DFT results

formula; symmetry; system; method; remark; result
Cu2CdGeSe2Te2; P1; P1 order with 67% unlike pairs; r²SCAN; -; relative energy E_rel (reference: C2 ordering) 13.60 meV atom⁻¹
RbScGaF7; Immm; -; HSE; doubtful: it includes the strain energy of another functional's geometry; relative energy E_rel (reference: Amm2 ordering) -12.89 meV atom⁻¹
AuSrSe2; C2/m; -; GGA-PBEsol; doubtful: the cells may differ in a second way, such as a distortion that only some of them made, so their differences needn't come from the stated change; "N(E) within ~0.2 eV of EF 0.789 states/eV per atom; mean carrier speed at the Fermi energy 2.811 10⁵ m/s"
MnRu2Li; R-3m; at 3 GPa; TASK; -; "N(E) within ~0.4 eV of EF 0.919 states/eV per atom; max. atomic spin moment ms 2.966 μ_B"
Sc4RhCo2Hg; R-3m; +2.4% biaxial strain in the (0001) plane, other dimensions held; GGA-PBEsol; -; "mean distance to the closest neighbouring atom 2.681 Å; minimum first-shell coordination distance d_min of Hg 2.890 Å; longest Hg bond length in the first coordination shell 3.297 Å"
Co7W; Fm-3m; -; LDA; -; net spin moment 0.82 μ_B/atom
SnZn2Nb; P4/mmm; -; PET-MAD-S 1.6 (machine-learned potential); -; lowest zone-center optical phonon frequency (negative if imaginary) 115.4 cm-1
Nb6C3N; R3; -; PET-MAD-S 1.6 (machine-learned potential); -; "GH 114.0 GPa; polycrystalline Young's modulus (Hill) 292.6 GPa; elastic constant C11 365.6 GPa; elastic constant C12 141.8 GPa; elastic constant C13 164.3 GPa; elastic constant C33 353.8 GPa"
PtRh2Mg6; P-3m1; -; SCAN; doubtful: it includes the strain energy of another functional's geometry; formation energy from the elements -0.57 eV per atom
Hf2LaNaO6; P4/mmm; -; r²SCAN; doubtful; formation energy from the elements -3.60 eV per atom
Ag2EuSi2; I4/mmm; -; MS-PBEl; -; "N(E) within ~0.2 eV of EF 1.244 states/eV per atom; DOS spin polarization near EF 78.40 %; max. atomic spin moment ms 6.479 μ_B"
Sn2AuNi2; P3m1; -; HSE; -; calculated bandgap 0.00 eV
Au6Ni; R-3m; -; r²SCAN; -; N(E) within ~0.2 eV of EF 0.397 states/eV per atom
Co3PtNb2; R-3m; -; MACE-MPA-0 (machine-learned potential); -; "GH 78.66 GPa; polycrystalline Young's modulus (Hill) 211.9 GPa; elastic constant C11 360.0 GPa; elastic constant C12 194.4 GPa; elastic constant C13 169.8 GPa; elastic constant C33 299.4 GPa"
Zn6Si2NF; Fm-3m; -; GGA-PBEsol; -; formation energy from the elements 0.23 eV per atom
KCsSF6; P312; at the lattice parameters of CsKSeF6; HSE; -; "mean distance to the closest neighbouring atom 2.083 Å; average of the 6 shortest interatomic distances from the S site 1.849 Å"